DFT results

a single Mg adatom on α-cristobalite SiO2(101) with 4.9 single silanols per nm², unreacted with the surface
functional: r2SCAN+rVV10
remark: this method missed its lab check
Eb = E_slab + E_atom − E_slab+atom: 0.19 eV

isolated Mg adatom on H-terminated Si(100)-(2×1) (one H per dimer atom), unreacted with the surface
functional: rev-vdW-DF2
remark: the same calculation in r2SCAN+rVV10 missed its lab check; the intact adatom is only metastable
Eb = E_slab + E_atom − E_slab+atom: 0.24 eV